First-principles data

With r2SCAN+rVV10, we obtain for 1,2,4-triazole adsorbed on amorphous SiO2 with 4.1 F per nm² (coverage 0.69 per nm², intact) (remark: one small patch, and a learned potential made the glass; the surface is metastable, as it has a lower form) a total Bader charge summed over the adsorbate atoms, net of nuclear charge of 0.07 e and an E_vac(after adsorption) − E_vac(before adsorption) of -0.67 eV. With transition-state theory on optB88-vdW//r2SCAN+rVV10, we obtain for MoO2Cl2 adsorbed on bare Cu(111) (0.88 nm² cell, gas at 10 Pa) (remark: not checked against measurements) a base-10 logarithm of the equilibrium fractional coverage of the intact adsorbate at 250 °C, without reactions of -4.5. With scalar-relativistic ωB97M-V, we obtain for an isolated pair of neutral Ge and In atoms (lowest electronic state found, classical scattering by the repulsive part of the potential, by centre-of-mass energy) (remark: not checked against measurements) a diffusion cross-section Q⁽¹⁾ at E = 100 eV of 4.51 Å², a diffusion cross-section Q⁽¹⁾ at E = 300 eV of 2.92 Å² and a diffusion cross-section Q⁽¹⁾ at E = 1000 eV of 1.61 Å². Calculations on interstitial C next to interstitial C in C (Fd-3m) (charge +1, spin 1/2, about C2h symmetry, nucleus: C with 3 C at 1.33 to 1.35 Å, part of the defect and with the most spin, mean of 2 alike) with r2SCAN on HSE06 geometries (remark: in a test radical the isotropic part was over 25% off the all-electron value) yield an A_iso(¹³C) of 51.3 MHz and a dipolar ¹³C hyperfine coupling constant T (A∥ = a_iso + 2T) of 39.3 MHz.